First-principles data

LuS2 (Pnma)
functional: vdW-DF3-opt2
volume: 18.8 Å³ per atom

HfOS (R-3m)
functional: r2SCAN+rVV10
bulk modulus: 55 GPa

Ag4CdP12 (P2_1/c)
functional: r²SCAN
volume: 19.5 Å³ per atom

Ba2YAlO5 (P2_1/c), temperature: 300
functional: r²SCAN
lattice thermal conductivity along c at 300 K by the Boltzmann equation in r2SCAN: 1.67 W/(m K)

CaWB4 (Pbam)
functional: r2SCAN, with independent particles
film's extinction coefficient k at 193 nm: 1.73
film's refractive index n at 193 nm: 2.04
thickness for an optical density of 3 at 193 nm: 61 nm

Li2In4AlAs3Se4 (C2)
functional: r2SCAN+rVV10
net moment: 0.00 μB per atom

(010) BaGa2SiS6 surface (P1)
functional: r²SCAN
surface energy: 0.41 J/m²

Ag2InGaTe2Se2 (P1)
functional: r²SCAN
lattice thermal conductivity in its best direction at 300 K by the Boltzmann equation in r2SCAN: 1.10 W/(m K)

Ca3La7Ce3N13 (R3), temperature: 600, bands: hse06, carriers: electrons, doping: 19
functional: strained cells' stresses (r2SCAN)
longitudinal modulus, as AMSET was given it: 193 GPa

Mo4O11F (Pc), gap: HSE06, wavelength: 248, period: 100, width: 30, height: 150
functional: Meep, on r2SCAN+U with the gap of HSE06
wire-grid extinction ratio at 248 nm: 34.3 dB
wire-grid transmittance at 248 nm: 44 %

(100) Mg3HgTe4 surface (P-43m)
functional: r²SCAN
surface energy: 0.45 J/m²

Nb17Mo14O16 (P4/mmm), no spin
functional: r²SCAN
volume: 13.5 Å³ per atom

RhSiSe (P213)
functional: r2SCAN+rVV10
volume: 17.0 Å³ per atom

K7CaSc(CN2)6 (R3m)
functional: r²SCAN
energy of formation: -0.75 eV per atom

Ti2O3F2 (C2/c)
functional: r²SCAN
energy of formation: -3.47 eV per atom

PdCl2 (Pnnm)
functional: r²SCAN
density: 3.77 g/cm³
energy above competing phases: 38 meV/atom
cohesive energy: 2.86 eV/atom
experiment: density 4 g/cm³ (rhombic); PdCl2 (phase not stated): cohesive energy 2.83 eV per atom (heats of formation)